* Si₆ON₇ (Pm), dopant pair: middle: PET-OMat-S+D3(BJ) (machine-learned potential) E(pair) − E(isolated defects) 1.407 eV
* Y₂Sc₄In₂CN₇ (Fdd2), long dopant–dopant distance: DFT (r2SCAN) E(pair) − E(isolated defects) -0.013 eV
* Sb₄PTe₅, 2D sheet, long dopant–dopant distance: SevenNet-0+D3(BJ) (machine-learned potential) E(pair) − E(isolated defects) -0.057 eV
* Ru₇Au (Pmm2), long dopant–dopant distance: GFN1-xTB (tight binding) E(pair) − E(isolated defects) 0.119 eV
* AlSn7Te8 (Fmm2), close pair: MACE-MPA-0 (machine-learned potential) E(pair) − E(isolated defects) -0.084 eV
* Si₇Sb (R3̄m), long dopant–dopant distance: DFT-LDA E(pair) − E(isolated defects) 0.123 eV
* Sb₂Se₂₅ (P1), dopants on nearby sites: DFT (PBEsol) (remark: doubtful) E(pair) − E(isolated defects) 0.420 eV